crystal & symmetry & system & functional & remark & strain normal to the (001) plane [%] \\
\hline
IrIn6 & P4/mmm & -1% biaxial strain in the (001) plane & r2SCAN meta-GGA & - & 1.579 \\
AlCr$_2$Mn$_3$ & P4/mmm, #123 & under biaxial strain of +1.5% in the (001) plane & r2SCAN meta-GGA & - & -0.922 \\
BIn$_2$P$_3$ & I-4m2, #119 & under biaxial strain of -2.4% in the (001) plane & DFT (PBEsol) & - & 1.965 \\
NbO$_6$Pb$_2$Ti & P4/mmm, #123 & under biaxial strain of -1% in the (001) plane & r2SCAN meta-GGA & - & 0.750 \\
V4GaGe & P4/mmm & +1% biaxial strain in the (001) plane & r2SCAN meta-GGA & - & -0.724 \\
AtH$_2$Na$_3$ & I4/mmm, #139 & under biaxial strain of -1% in the (001) plane & r2SCAN meta-GGA & - & 0.329 \\
AgGaPdPt & I4/mmm, #139 & under biaxial strain of -1% in the (001) plane & r2SCAN meta-GGA & - & 1.378 \\
ordered MgS$_{0.8}$Te$_{0.2}$ & I-4m2, #119 & under biaxial strain of -2% in the (001) plane & r2SCAN meta-GGA & - & 2.896 \\
CaCl$_4$CsRb & I4mm, #107 & under biaxial strain of +1.2% in the (001) plane & r2SCAN meta-GGA & - & -0.579 \\
Ag2ZnPbS4 & I-4 & -1% biaxial strain in the (001) plane & r2SCAN meta-GGA & - & 1.516 \\
CdN$_2$Si & I-42d, #122 & under biaxial strain of -1.2% in the (001) plane & r2SCAN meta-GGA & - & 1.624 \\
BeS$_5$Zn$_4$ & I-4m2, #119 & under biaxial strain of -1.2% in the (001) plane & r2SCAN meta-GGA & - & 1.306 \\
O$_6$ScTaZr & P4$_2$nm, #102 & under biaxial strain of -2.4% in the (001) plane & HSE06 hybrid DFT & - & 1.633 \\
tetragonal zircon BiVO4 & I41/amd & +2.25% biaxial strain in the (001) plane & HSE06 hybrid DFT & - & -1.276 \\
ordered Mg$_{0.5}$Zn$_{0.5}$O & I4$_1$/amd, #141 & under biaxial strain of -2.25% in the (001) plane & r2SCAN meta-GGA & - & 2.348 \\
CoGeMg & P4/nmm, #129 & under biaxial strain of +0.75% in the (001) plane & r2SCAN meta-GGA & - & -0.606 \\
CoGa$_2$Se$_4$ & I-42m, #121 & under biaxial strain of -1.5% in the (001) plane & HSE06 hybrid DFT & - & 1.329 \\
D022 Pd$_3$V & I4/mmm, #139 & under biaxial strain of +1% in the (001) plane & r2SCAN meta-GGA & - & -1.073 \\
Ag$_2$Au & I4/mmm, #139 & under biaxial strain of +1% in the (001) plane & r2SCAN meta-GGA & - & -1.624 \\
Nb$_4$Si$_4$TaTi & P4/m, #83 & under biaxial strain of +0.5% in the (001) plane & r2SCAN meta-GGA & - & -0.395 \\
NbSbP2O10 & P4mm & -1.6% biaxial strain in the (001) plane & r2SCAN meta-GGA & - & 0.851 \\
Al$_2$CaTe$_4$ & P4/nbm, #125 & under biaxial strain of +0.5% in the (001) plane & r2SCAN meta-GGA & - & -0.182 \\
CaPtAs2O8 & C2/m & +2% biaxial strain in the (001) plane & r2SCAN meta-GGA & - & -1.943 \\
ordered Zn$_{0.5}$Hg$_{0.5}$O & C2/c, #15 & under biaxial strain of -4.5% in the (001) plane & r2SCAN meta-GGA & doubtful: the result may have an error that comes from the set-up or the analysis & 6.744 \\
GeRu$_2$SiY & I4mm, #107 & under biaxial strain of +1% in the (001) plane & r2SCAN meta-GGA & - & -0.834 \\
CsRbTe & P4/nmm, #129 & under biaxial strain of +1.5% in the (001) plane & r2SCAN meta-GGA & - & -1.317 \\
Na$_2$O$_4$RbSb & I-42m, #121 & under biaxial strain of +1% in the (001) plane & r2SCAN meta-GGA & - & -1.123 \\
Ag3As11 & Cm & -1% biaxial strain in the (001) plane & HSE06 hybrid DFT & doubtful: a label or description may not fit the structure that was computed & 0.705 \\
Cd$_2$HgMgS$_4$ & I-42m, #121 & under biaxial strain of -1% in the (001) plane & r2SCAN meta-GGA & - & 1.442 \\
CoFeSi$_2$Sr & I-4m2, #119 & under biaxial strain of +1.5% in the (001) plane & r2SCAN meta-GGA & - & -1.375 \\
FrRb2TaO4 & I-42m & +1% biaxial strain in the (001) plane & r2SCAN meta-GGA & - & -1.215 \\
Hf$_3$Si$_2$ & P4/mbm, #127 & under biaxial strain of -0.5% in the (001) plane & r2SCAN meta-GGA & - & 0.431 \\